Calculated properties

Q: What does HSE06 ΔSCF on r2SCAN+rVV10 geometries give for a Si atom (in Cl5Si2; bonded to 2 Cl and Si, and to O of the surface) of the adsorbed product of the step O-H* + Si2Cl6 → O-Si(SiCl3)Cl2* + HCl (SiCl3 = trichlorosilyl) on (101) surface of α-cristobalite SiO2 with a single-silanol density of 4.9 nm⁻² (coverage 0.61 per nm²) (remark: not checked against measurements; the product may have lower forms)?
A: The Si 2p3/2 core-level shift (CLS) from the line of Si with bonds to 3 Cl and to Si in gas-phase Si2Cl6 is -0.53 eV.

Q: What does PBEsol ΔSCF on r2SCAN+rVV10 geometries give for a Si atom (bonded to N and 3 C) of intact adsorbed SiMe3(NMe2) on pristine surface of amorphous InGaZnO4 (coverage 0.86 per nm²) (remark: not checked against measurements; one small patch, and a learned potential made the glass)?
A: The Si 2p3/2 binding energy shift with respect to Si bound to one N and 3 C in gaseous (dimethylamino)trimethylsilane is 0.79 eV.

Q: What does PBEsol ΔSCF on r2SCAN+rVV10 geometries give for a Si atom (bonded to H and 3 Cl, and to O of the surface) of intact adsorbed SiHCl3 on am-Al2O3 with a surface OH concentration of 7.2 per nm² (coverage 0.90 per nm²) (remark: not checked against measurements; one small patch, and a learned potential made the glass; the surface is metastable, as it has a lower form; at best metastable, as a reacted form is lower; a bond of the surface opens)?
A: The Si 2p3/2 core-level shift relative to Si bonded to H and 3 Cl in gas-phase SiHCl3 is -1.55 eV.